- elementary step Ru(C2H5)Cp(CO)2* → Ru(CH3CH)Cp(CO)2* + H* on the Ru(0001) surface precovered with 3.1 C2H5 species per nm², surface cell area 1.59 nm²: harmonic transition-state theory on r2SCAN+rVV10//rev-vdW-DF2 (remark: the same calculation in rev-vdW-DF2 missed its lab check on clean surfaces' barriers; the barrier may be too high, as the path starts above the reactants' lowest state; any barrier to entering the layer is left out; may be too fast, as any rise to the separated fragments isn't counted) log10 of the reaction probability per collision from the gas (300 °C, if the layer doesn't block it) 0.0
- gas-phase reaction Cr(CO)5(NMe3) → Cr(CO)4(NMe3) + CO: a collision-limit estimate on PBE0-D3(BJ) (remark: not checked against measurements) log10 of an upper bound on the high-pressure rate constant in s⁻¹ (200 °C) 1.2, log10 of an upper bound on the high-pressure rate constant in s⁻¹ (300 °C) 4.1, log10 of an upper bound on the high-pressure rate constant in s⁻¹ (400 °C) 6.2
- amorphous oxide of In and Zn in the atomic ratio 1:3, In atom (bonded to 4 O at 2.01 to 2.10 Å), no defects, quench #5: LAK on r2SCAN geometries (remark: such values missed their lab check, which had only other elements; a learned potential made the glass) quadrupole coupling C_Q of ¹¹⁵In 281 MHz
- lone Pt atom adsorbed on Cu(110) with both in-plane lattice constants expanded by 3%: transition-state theory on RPBE with r2SCAN+rVV10's prefactor (remark: not checked against measurements; the adatom is metastable, as it's lower once it enters or rearranges the surface) rate per path of hopping in the second easiest direction (25 °C) 8.6e-15 s⁻¹, rate per path of hopping in the second easiest direction (100 °C) 1.6e-09 s⁻¹, rate per path of hopping in the second easiest direction (250 °C) 0.0017 s⁻¹, rate per path of hopping in the second easiest direction (400 °C) 3.7 s⁻¹
- Al vacancy in the interfacial region of pseudomorphic Al0.25Ga0.75N on GaN(0001), in Al0.25Ga0.75N, 6.1 Å from interface 2 (GaN (000-1), N face, against Al0.25Ga0.75N), 4 N neighbours: HSE (remark: one site in one model; the defect moves or rebonds away from this site) net spin moment (charge state +2) 1 μB, shortest distance across the vacancy, N-N (charge state +2) 1.41 Å, largest Hirshfeld spin of one atom, on N (charge state +2) 0.43 μB
- tetragonal SrTiO3 [I4/mcm], W on Ti's site, charge +1, spin 1/2, about C1 symmetry, nucleus: O with 1 W at 1.94 Å, 1 Ti at 2.01 Å and 2 Sr at 2.72 to 2.74 Å, 1.94 Å from the atom with the most spin: r2SCAN on HSE06 geometries (remark: some of the distortion may be the host's own; in a test radical the isotropic part was over 25% off the all-electron value) isotropic ¹⁷O hyperfine coupling a -0.01 MHz, axial ¹⁷O hyperfine coupling b (A∥ = a + 2b) -2.46 MHz
- O_i defect in amorphous In-Ga-Zn oxide, cation ratio In:Ga:Zn = 2:1:2, site hosting a peroxide anion at net defect charge 0, cation–O distances 1.95 Å (Zn) and 2.14 Å (In) for one atom, 2.17 and 2.34 Å (both In) for the other: r²SCAN (remark: a learned potential made the glass; not checked against measurements, and a related check on crystals missed; a single hole may be bound too weakly; one site in one model) effective correlation energy U -0.39 eV
- an SnS-type monolayer of PbGeSe2 (Ge and Se above, Pb and Se below), uniform polarization reversal at fixed lattice: r²SCAN (remark: not checked against measurements) switching barrier 194.05 meV per 4-atom cell
- gaseous SbCl3(PMe3), name: trichloro(trimethylphosphine)antimony: ωB97M-V//ωB97X-D3(BJ) Sb 5p share of the extra electron's orbital in the relaxed anion 69 %, Cl 3p share of the extra electron's orbital in the relaxed anion 25 %, share of the extra electron's orbital in the relaxed anion that lies outside the free atoms' occupied shells 4 %, root-mean-square radius of the extra electron's orbital in the relaxed anion 2.2 Å
- diamond-cubic Ge [Fd-3m], Pd on Ge's site, net spin 0 μB at charge 0 and 1 μB at charge -1: r²SCAN (remark: the spin is unsure; this method missed its lab check) transition level above valence band (0/-1) 0.34 eV, transition level below conduction band (0/-1) 0.10 eV
- α-cristobalite SiO2(101) with 4.9 single silanols per nm², Hf atom (in C2H7Cl2HfN2; bonded to 2 N and 2 Cl, and to 2 O of the surface) of the adsorbed product of the step O-HfCl3* + Me2NNH2 → O-HfCl2(NHNMe2)* + HCl (earlier: HfCl4 binds at O-H and loses Cl as HCl), coverage 0.61 per nm²: r2SCAN+rVV10 (remark: the product may have lower forms) height above the adsorbate-free surface's top heavy atom 1.3 Å
- lone indium (In) atom on free-standing pristine graphene, lattice stretched 2% in both in-plane directions, adatom at its adsorption site, supercell with 72 sheet atoms: r2SCAN+rVV10 work function (on the atom's side) 3.28 eV
- cubic tantalum monocarbide [Fm-3m], Ar trapped at a vacancy of C, Ar coordinated by 6 Ta and 12 C: r²SCAN vibrational energy ħω of Ar in the fixed host (lowest of three modes) 30 meV, vibrational energy ħω of Ar in the fixed host (middle of three modes) 30 meV, vibrational energy ħω of Ar in the fixed host (highest of three modes) 30 meV
- rutile SnO2 [P42/mnm], Ru on Sn's site, charge +1, spin 3/2, about D2h symmetry, nucleus: O with 3 Sn at 2.04 to 2.08 Å, 3.79 Å from the atom with the most spin, mean of 4 alike: HSE isotropic ¹⁷O hyperfine coupling a -2.39 MHz, axial ¹⁷O hyperfine coupling b (A∥ = a + 2b) -0.58 MHz, quadrupole coupling eQVzz/h of ¹⁷O 6.74 MHz, field-gradient asymmetry η 0.22, net spin on the atom (in its Voronoi cell) 0.013 electrons, net s spin on the atom (in its PAW sphere) 0.001 electrons
- triclinic ordered GeSe0.75S0.25 [P-1], interstitial Ti atom, chemically ordered alloy: DD-RSH-CAM distance from the Ti atom to its nearest neighbour, S (charge +3) 2.36 Å, distance from the Ti atom to its nearest neighbour, S (charge +2) 2.40 Å, distance from the Ti atom to its nearest neighbour, S (charge 0) 2.45 Å, distance from the Ti atom to its nearest neighbour, S (charge -1) 2.29 Å
- orthorhombic rhodium silicide [Pnma], Mn diffusing interstitially, short axis b, intermediate axis a, long axis c: RPBE on r2SCAN geometries (remark: not checked against measurements) migration barrier (along [010]) 0.85 eV, migration barrier (within the (100) plane) 0.97 eV, migration barrier (in all three dimensions) 1.50 eV, solution energy at the highest saddle (against bulk Mn) 3.33 eV
- orthorhombic Pbca (antipolar) ZrO2 doped with Mg at a 3.12% cation-site fraction and O-deficient through 1.56% compensating and 3.12% uncompensated O-site vacancies, zero external stress, random alloy modelled by one Zr31MgO61 SQS: r2SCAN+rVV10 (remark: not checked against measurements) shortest edge of the pseudocubic cell 5.030 Å, middle edge of the pseudocubic cell 5.074 Å, longest edge of the pseudocubic cell 5.247 Å
- tungsten-doped TiO2 in the anatase (I41/amd) structure (W on 3.12% of Ti sites, 9.1×10²⁰ W atoms per cm³), periodic neutral impurities, r2SCAN lattice of the undoped host, spin-orbit coupling neglected: LAK on r2SCAN geometries (remark: not checked against measurements) shift of the valence band edge on doping (aligned at the host's cores) -0.084 eV, spectral weight kept by the valence band edge 99 %, share of the valence band edge on W 0.1 %, spin splitting of the valence band edge (minority minus majority) -0.001 eV, shift of the conduction band edge on doping (aligned at the host's cores) -0.026 eV, spectral weight kept by the conduction band edge 86 %
- 4H-SiC [P63mc], S on C's site next to interstitial H, 4H polytype, charge +1, on the C site with 4 Si at 1.89 Å, atom: C with 4 Si at 1.85 to 1.90 Å, 3.1 Å from the defect: r²SCAN Bader charge of C (ground state) -2.72 e, change in the Bader charge of C (from the perfect crystal) 0.01 e
- the gas-phase protolysis Ru(acac)3 + HI → Ru(acac)2I + Hacac, Hacac: acetylacetone (enol), acac: acetylacetonate: ωB97M-V//ωB97X-D3(BJ) (remark: this method missed its lab check on activation energies) activation enthalpy at 298 K (from separated reactants, doublet path) 56.0 kJ/mol
- unpassivated (0001) face of hexagonal La2O3, ordered monolayer of the alcohol C10H5F17O (R-OH → RO* + H*, R = 1H,1H,2H,2H-perfluorodecyl, H* on a surface anion), 2.49 molecules per square nanometre, with 1 in the computational cell: BEEF-vdW on rev-vdW-DF2 geometries (remark: this kind of calculation missed its lab check; such changes were mostly too negative; includes a rearrangement of the surface) change in work function on coating (the step in the vacuum level, with no band bending) -1.01 eV
- amorphous Ga-Zn oxide (Ga:Zn = 1:1), O atom (bonded to 1 Ga and 3 Zn; 3.26 Å from the defect) at an O vacancy with one H 2.4 Å away (charge -1; as H on metal; the missing O was bonded to 1 Ga and 2 Zn; the metals nearest to the vacant site are Ga at 1.4 Å, Zn at 1.6 Å, Zn at 1.7 Å, Ga at 3.3 Å and Ga at 3.4 Å): LAK on r2SCAN geometries (remark: such values missed their lab check; a learned potential made the glass; metals trap two of the electrons) quadrupole coupling C_Q of ¹⁷O -2.31 MHz
- α-aluminum oxide [R-3c], Cu-C pair (Cu_{i}–C_{O}), minimum-energy configuration at every charge state: r²SCAN (remark: not checked against measurements) relaxation volume (charge -1, Fermi level at the valence band top) 18.4 Å³, relaxation volume (charge -1, Fermi level at the conduction band bottom) 10.5 Å³, slope of the formation energy with tensile biaxial strain in the (001) plane (charge -1, Fermi level at the valence band top) -463 meV/%, slope of the formation energy with tensile strain under uniaxial stress along [100] (charge -1, Fermi level at the valence band top, minimum over orientations) -184 meV/%, slope of the formation energy with tensile strain under uniaxial stress along [100] (charge -1, Fermi level at the valence band top, maximum over orientations) -152 meV/%
- a-InGaZnO (In:Ga:Zn = 3:2:1), O atom (bonded to 1 In, 1 Ga and 1 Zn; 3.94 Å from the defect) at an O vacancy holding one H (charge -1; as H on metal; the missing O was bonded to 1 In, 1 Ga and 1 Zn; nearest metals Zn at 1.9 Å, Ga at 1.9 Å, In at 2.2 Å, Ga at 3.2 Å and In at 3.7 Å): LAK on r2SCAN geometries (remark: such values missed their lab check; a learned potential made the glass; metals trap two of the electrons, and in HSE06 such forms are almost never as stable as charge +1) quadrupole coupling C_Q of ¹⁷O 4.44 MHz